Calculated properties

Q: What does vdW-DF2 give for In substituting for Zn (In_Zn) in ilmenite-type ZnTiO3 [R-3, No. 148] (1 out of 8)?
A: The net spin moment of the cell is 0.994 μB and the largest spin moment on one atom is 0.115 μB.

Task: estimate the r2SCAN+D4 result for monoclinic MgAg2SiTeS3 [Cm, No. 8] (remark: doubtful: it includes the strain energy of another functional's geometry).
Answer: energy of mixing from MgAg2SiTe4 and MgAg2SiS4 in the I-42m structure 19.81 meV/atom

Q: What does r2SCAN+SOC give for Se substituting for As (Se_As) (site 1 of 4) in monoclinic GaAl4NAs4 [Cm, No. 8] (1 out of 20) (remark: doubtful: it includes the strain energy of another functional's geometry)?
A: The substitution energy is 0.05 eV.

Task: estimate the DFT-HSE06 result for a neutral C-site vacancy (V_C) (site 1 of 4) in rhombohedral TiSi5C6 [R3, No. 146] (48-atom host supercell) (remark: doubtful).
Answer: calculated widest gap near the Fermi level 1.147 eV